Calculated properties

Calculations on Ga_Hf near the a-HfO2/a-In3GaZn2O8 interface (1.2 Å into the amorphous HfO2 from interface 2, at a site bonded to 6 O) with TASK (remark: one site in one model; involves a charge at which the stack's own anions bond to each other; the same calculation in HSE06 missed its lab check) yield an Et − Ev (+1/-1), a-In3GaZn2O8 of 0.57 eV.

With DFT-HSE06, we obtain for O_i near the a-Al2O3/a-In3GaZn2O8 interface (5.6 Å into the amorphous Al2O3 from interface 1, bonded to 1 Al + 1 O at charge 0, bonded to 3 Al at charge -2) (remark: one site in one model; a metastable level; the defect moves or rebonds away from this site; its depth differs with its charge; this method missed its lab check) an Et − Ev (0/-1), a-In3GaZn2O8 of 2.18 eV, a depth of the (0/-1) defect level below the conduction band edge of amorphous In3GaZn2O8 of 0.08 eV, an Et − Ev (0/-1), a-Al2O3 of 2.29 eV, a depth of the (0/-1) defect level below the conduction band edge of amorphous Al2O3 of 3.15 eV, an Et − Ev (-1/-2), a-In3GaZn2O8 of 1.92 eV and a depth of the (-1/-2) defect level below the conduction band edge of amorphous In3GaZn2O8 of 0.34 eV.